compound	symmetry	case	theory	remark	result
Hf0.5Zr0.5O2:Y (Pca2₁, 6.25% cation-site substitution, 1.56% of O sites vacant for charge balance)	-	(111) film, -1% biaxial strain, Hf15Zr15Y2O63 SQS cell, homogeneous polarization switching with polar and spacer layers interchanged	r²SCAN+rVV10	-	volume per cation site (at the transition state) 33.55 Å³; calculated band gap (at the transition state) 4.1 eV
the reaction CH3CH2CH* → CH3CH2C* + H* on Si-terminated Mo3Si(110)	-	-	r²SCAN+rVV10//rev-vdW-DF2	not checked against measurements	reaction energy (each species adsorbed separately) 0.26 eV
clean (110) surface of molybdenum	-	reaction Mo(C6H6)2 → C12H11Mo* + H* (by C-H scission) at a full inhibitor layer of acetic acid (bound by AcOH → C2H3O* + O* + ½ H2; 3.9 per nm²), supercell area of 1.54 nm²	optB88-vdW//r²SCAN+rVV10	not checked against measurements; the top may be a constrained point on the way into the layer	activation barrier (from the adsorbed state) 2.57 eV
gaseous WO2(OH)2	-	name: dihydroxodioxotungsten	ωB97M-V//ωB97X-D3(BJ)	-	W 5d share of the extra electron's orbital in the relaxed anion 63 %; O 2p share of the extra electron's orbital in the relaxed anion 16 %; W 6s share of the extra electron's orbital in the relaxed anion 13 %; root-mean-square radius of the extra electron's orbital in the relaxed anion 1.5 Å
amorphous SiO2 with a surface OH density of 4.1 nm⁻²	-	band of the C-C stretch of CH bonded to two C and Hf (mixed with the skeletal bend at Hf bonded to five C, N and two O; the lower in wavenumber of 2 such; one mode per cell) at the reacting site after the step O-H* + O-Hf(C5H5)(NMe2)2* → (O)2Hf(C5H5)(NMe2)* + HNMe2 (earlier: HfCp(NMe2)3 binds at O-H and loses NMe2 as HNMe2), simulation cell of 1.5 nm²	rev-vdW-DF2	not checked against measurements; one small patch, and a learned potential made the glass; the product may have lower forms	infrared intensity (per cell, field normal to the surface) 2.1 km/mol
rutile TiO2	-	(101) film strained 25% of the way to the lattice of SnO2, space group P1, the ideal rutile cell's axes	r²SCAN+rVV10	this method missed its lab check; its symmetry isn't settled; r2SCAN+rVV10 missed a lab check of how strain shifts anatase's soft mode; undoped rutile TiO2 comes out much too soft	soft-mode frequency along a 86 cm-1; soft-mode frequency along b 78 cm-1; soft-mode frequency along c 86 cm-1; soft-mode share of the ionic permittivity along a 0.46; soft-mode share of the ionic permittivity along b 0.12; soft-mode share of the ionic permittivity along c 0.61
sodium–titanium neutral-atom pair in isolation	-	state: lowest found, energy reference: free atoms	scalar-relativistic CCSD(T)	not checked against measurements	interaction energy (1.5 Å apart) 8.033 eV; interaction energy (1.6 Å apart) 5.591 eV
Al(CH3)3Cl on W(110)	-	-	rev-vdW-DF2	a bond is so stretched that an adsorbate may be little more than its pieces; some starts fell apart, so it may be short-lived	shortest bond from adsorbate Al to surface W 2.67 Å; shortest bond from adsorbate C to surface W 2.34 Å; shortest bond from adsorbate H to surface W 2.01 Å; shortest bond from adsorbate Cl to surface W 2.55 Å; C-H bond length within the adsorbate 1.17 Å; longest Al-C bond length within the adsorbate 2.04 Å
O at a subsurface interstitial site of the Al/Ni-terminated NiAl(110) surface	-	most favorable subsurface site in the 2.15–4.3 Å depth range for the most weakly adsorbed atom at a coverage of 10.0 O atoms per nm² (7 per supercell), the rest left on the surface	rev-vdW-DF2	this method missed its lab check on pure metals	energy relative to O on the surface 1.61 eV
gaseous Hf(cyclo[NSiH2NHSiH2])(CH3O)2Cp	-	-	ωB97X-D3(BJ)	-	dipole moment 1.42 D
ferroelectric orthorhombic HfO2	-	O vacancy defect (Vac_O), O site with Hf coordination number 4 and average bond distance 2.18 Å, supercell moment 0 μB for charge 0, 1 μB for charge -1	DD-r²SCAN	such values missed their lab check	vertical emission energy if radiative (electron capture at charge 0) 0.30 eV; vertical photoionization energy (electron release from charge -1) 2.02 eV; vertical emission energy if radiative (hole capture at charge -1) 4.85 eV; vertical photoionization energy (hole release from charge 0) 6.57 eV
Cu	Fm-3m	Re on Cu's site	PBEsol	this method missed its lab check	change in formation energy at a hydrostatic volume change of -1.5% 73 meV; change in formation energy at a hydrostatic volume change of +1.5% -66 meV; change in formation energy at -2% biaxial strain in the (111) plane 121 meV; change in formation energy at +2% biaxial strain in the (111) plane -112 meV; change in formation energy at -1% strain under uniaxial stress along [100] 4 meV; change in formation energy at +1% strain under uniaxial stress along [100] -11 meV